Simulation summary

| compound | space group | system | method | remark | result |
|---|---|---|---|---|---|
| dried amorphous SiO2, with strained, exposed Si and 1.4 free OH per nm² | - | N atom (bonded to 2 C, and to Si of the surface) of intact adsorbed pyridine, coverage 0.69 per nm² | PBEsol ΔSCF on r2SCAN+rVV10 geometries | its lab check passed, but had no case like this; one small patch, and a learned potential made the glass; the surface is metastable, as it has a lower form | core-level N 1s binding energy (from the vacuum level of the adsorbate-free surface, calibrated to one measured line) 407.06 eV |
| V_O with 2 added H near the a-Al2O3/a-InGaZnO4 interface | - | z = 1.5 Å into amorphous InGaZnO4, with z = 0 at interface 1 | HSE | one site in one model; a metastable level; the passivant doesn't stay bonded at the defect; this method missed its lab check | transition level above valence band of amorphous InGaZnO4 (+3/+2) 1.18 eV |
| Al3Ru2 | I4/mmm | point defect Ru(i) | PBEsol + defect scattering theory | not checked against measurements | residual resistivity in the dilute limit (averaged over directions) 62.0 μΩ cm per at.% |
| amorphous InZnO_x (In/Zn = 1/2) | - | In atom (neighbours O at 2.10, 2.11, 2.11, 2.12 and 2.20 Å; nearest metal Zn at 3.00 Å; 5.31 Å from the defect) at an O vacancy holding one H (charge 0; as H on metal; the missing O was bonded to 3 Zn; nearest metals Zn at 1.6 Å, Zn at 1.7 Å, Zn at 2.8 Å, Zn at 3.1 Å and In at 3.2 Å) | r²SCAN | not checked against measurements; a learned potential made the glass; this method's Ga and In couplings were 30 to 70% too small in two measured radicals; the isotropic part lacks core polarization; this form is never the stable one in HSE06 | isotropic ¹¹⁵In hyperfine coupling 44.2 MHz; principal ¹¹⁵In hyperfine value (smallest in size) 43.2 MHz; principal ¹¹⁵In hyperfine value (middle in size) 43.7 MHz; principal ¹¹⁵In hyperfine value (largest in size) 45.6 MHz |
| ZnS (zinc sulphide) | F-43m | shifted antiphase boundary on (110), after a lateral shift from the ideal structure | r²SCAN | - | expansion normal to the fault 0.311 Å |
| Ce-doped tetragonal Hf0.5Zr0.5O2 (P42/nmc) with 3.12% of the cation sites substituted | - | σ = 0, single SQS configuration, Zr16Hf15CeO64 | HSE | not checked against measurements | shortest edge of the pseudocubic cell 5.077 Å; middle edge of the pseudocubic cell 5.078 Å; longest edge of the pseudocubic cell 5.203 Å |
| a-TiO2 with a surface OH coverage of 4.1 per nm² | - | reaction MoCl5 → MoCl4* + Cl* at a full inhibitor layer of bis(dimethylamino)dimethylsilane (bound by SiMe2(NMe2)2 + H* → SiC4H12N* + C2H7N; 2.0 per nm²), 1.46 nm² supercell, gas pressure 10 Pa | transition-state theory on optB88-vdW//r2SCAN+rVV10 | not checked against measurements; in the adsorbed product the ligand only bridges to the surface; one patch of a glass that a learned potential made; the adsorbed precursor is ionized, so this holds only at about one per cell; the product can fall back, so it assumes a further step that takes 1 s; with estimated vibrations | log10 of the net rate per site in s⁻¹, ignoring competing reactions (250 °C) -6.7; log10 of the net rate per site in s⁻¹, ignoring competing reactions (400 °C) -8.3; log10 of the net rate per site in s⁻¹, ignoring competing reactions (550 °C) -9.4 |
| F_O in amorphous In-Ga-Zn-O (In:Ga:Zn = 1:3:2) | - | for E_F at the conduction band minimum and ½F2 and ½O2 reservoirs, at the oxygen site formerly bound to gallium at 1.84 and 1.85 Å and zinc at 1.99 Å | HSE06 (relaxed in HSE06) | a learned potential made the glass; not checked against measurements; one site in one model; the ion has left its site, so it's more like an interstitial near a neutral vacancy | formation energy (charge -1) 0.40 eV |
| Cl_O in amorphous In-Ga-Zn-O (In:Ga:Zn = 1:1:4) | - | O site originally coordinated by two Zn at 1.97 and 1.97 Å and two In at 2.08 and 2.48 Å | r²SCAN | a learned potential made the glass; not checked against measurements; one site in one model; in a larger cell the conduction band may take its electrons; includes a lasting rearrangement of the glass | transition level below conduction band (+1/-1) -1.32 eV |
| Ru(0001)/a-SiO2/Ru(0001) (+1.1 O/nm²) | - | Si atom (bonded to 3 O at 1.63 to 1.67 Å and 1 Si at 2.49 Å; 1.3 Å from the defect's centre; 4.4 Å into the amorphous SiO2 from the electrode's outer plane) at an O vacancy (3.8 Å into the amorphous SiO2 from the electrode's outer plane) in a stack | LAK ΔSCF on r2SCAN geometries | atoms' shifts narrowly missed their lab check; one small model of the interface; the oxide's binding energies are probably too high | core-level Si 2p binding energy (from the Fermi level, calibrated to one measured line) 102.81 eV |
| gaseous GaCl3(PH3) | - | name: trichloro(phosphine)gallium | binary-encounter-Bethe (BEB) theory on Hartree-Fock orbitals with an ωB97M-V threshold | not checked against measurements | electron-impact ionization rate coefficient (Maxwellian electrons, kT = 2 eV) 2.6e-16 m³/s; electron-impact ionization rate coefficient (Maxwellian electrons, kT = 3 eV) 2.7e-15 m³/s; electron-impact ionization rate coefficient (Maxwellian electrons, kT = 5 eV) 2e-14 m³/s; electron-impact ionization rate coefficient (Maxwellian electrons, kT = 10 eV) 1.1e-13 m³/s |
| RhCl3 + CH3 → RhCl2 + CH3Cl TS (abstraction, gas phase) | - | quartet path | ωB97X-D3(BJ) | - | Rh-Cl distance (breaking bond) 2.32 Å; Rh-Cl Mayer bond order (breaking bond) 0.75; C-Cl distance (forming bond) 2.27 Å; C-Cl Mayer bond order (forming bond) 0.46 |
| gaseous BCl3(NHMe2) | - | name: trichloro(dimethylamine)boron | r2SCAN-D4//ωB97X-D3(BJ) | not checked against measurements | vertical ionization energy 9.64 eV; adiabatic ionization energy (the cation is in loosely held pieces) 8.87 eV |
| bond scission of adsorbed CHCCHCHCHCHO that gives CHCCHCCHCHO* and H* on ruthenium (0001) | - | - | harmonic transition-state theory on RPBE//rev-vdW-DF2 | - | log10 of the forward rate constant in s⁻¹ (200 °C) 10.0; log10 of the forward rate constant in s⁻¹ (300 °C) 10.6; log10 of the forward rate constant in s⁻¹ (400 °C) 11.0; log10 of the backward rate constant in s⁻¹ (300 °C, per site at unit coverages) 7.2 |
| gas-phase dissociative ionization e⁻ + Sn(SMe)4 → Sn(SMe)3⁺ + SMe + 2 e⁻ | - | - | B2GP-PLYP-D3(BJ)//ωB97X-D3(BJ) | not checked against measurements | thermochemical threshold energy at 0 K 9.30 eV |
| Si3Ge:P (host space group P-4m2, [P] = 7.5×10²⁰ cm⁻³, 6.25% of Ge sites) | - | ordered alloy, periodically repeated neutral dopants, lattice constants fixed at the undoped r2SCAN values, no SOC | LAK on r2SCAN geometries | not checked against measurements | number of free electrons per dopant 1 |
| isolated neutral C–Lu atom pair | - | lowest-energy state found, with respect to the isolated atoms | scalar-relativistic LDA | not checked against measurements | interaction energy (0.5 Å apart) 643.6 eV; interaction energy (0.6 Å apart) 356.7 eV; interaction energy (0.7 Å apart) 203.5 eV; interaction energy (0.8 Å apart) 115.8 eV; interaction energy (0.9 Å apart) 65.54 eV; interaction energy (1 Å apart) 36.82 eV |
| gaseous InCl3(thf) | - | name: trichloro(tetrahydrofuran)indium | binary-encounter-Bethe (BEB) theory on Hartree-Fock orbitals with an ωB97M-V threshold | not checked against measurements | total electron-impact ionization cross section at 12 eV 0.352 Å²; total electron-impact ionization cross section at 15 eV 2.69 Å²; total electron-impact ionization cross section at 20 eV 7.75 Å²; total electron-impact ionization cross section at 30 eV 15.1 Å²; total electron-impact ionization cross section at 50 eV 21.6 Å²; total electron-impact ionization cross section at 70 eV 23.2 Å² |
| zinc-blende InP | F-43m | Si migration by the interstitial mechanism, path: the lowest for long-range travel, charge +2 | r²SCAN | - | migration barrier 1.27 eV |
| amorphous form of InGaZnO4 | - | O atom (bonded to 2 Ga; to 3 Ga without the defect; 1.71 Å from the defect) at interstitial H (charge -1; as a hydroxyl; nearest metals Zn at 2.3 Å, Ga at 2.3 Å, Ga at 2.5 Å, Ga at 2.6 Å and Zn at 2.9 Å) | r²SCAN | not checked against measurements; a learned potential made the glass; it may ionize in a larger cell; metals trap two of the electrons, and in HSE06 such forms are almost never as stable as charge +1; without the cell's charged background, about 0.2 eV higher per unit of positive charge; with the core hole its sign may differ | initial-state O 1s binding-energy shift (relative to its element's mean in the defect-free film) 0.01 eV; initial-state O 1s binding-energy shift (relative to the same atom without the defect) -0.04 eV |
| 2-atom Mo nanocluster on the Si(100)-(2×1) surface whose dimer atoms are each terminated by one F | - | lowest-energy configuration found, surface reaction allowed | HSE06+D3(BJ)//r2SCAN+rVV10 | the same calculation in r2SCAN+rVV10 missed its lab check; an atom lies within the surface; it reacts with the surface, and a lower structure may well be missing | binding energy per atom against free atoms (positive if bound) 3.48 eV |
| bare TiN (100) substrate | - | surface Ti atom (bonded to 5 N, and to O of the adsorbate; level with the adsorbate-free surface's top heavy atom; one of 3 alike) beside reacted MeSO3H (split into CH3O2S (on Ti) and OH (on Ti)), surface concentration Γ = 0.86 nm⁻² | r2SCAN ΔSCF on r2SCAN+rVV10 geometries | its lab check passed, but had no case like this; its calibration, in a metal, may not carry over; other products may be lower | core-level Ti 2p3/2 binding energy (from the Fermi level, calibrated to one measured line) 455.16 eV |
| Cu (copper) | Fm-3m | Si-Si pair (Si on Cu's site), separated by 2.72 Å, their lattice sites by 2.53 Å, 4 host atoms adjacent to both, 108-site supercell | r²SCAN | - | change in the relaxation volume on pairing 0.3 Å³; largest displacement of a host atom 0.04 Å; Bader charge of Si 0.11 e; shortest Si-Cu distance 2.45 Å; displacement of Si off the lattice site 0.10 Å |
| gaseous GeCl3(OtBu) | - | name: (tert-butoxy)trichlorogermane | ωB97X-D3(BJ) | - | zero-point energy 3.583 eV |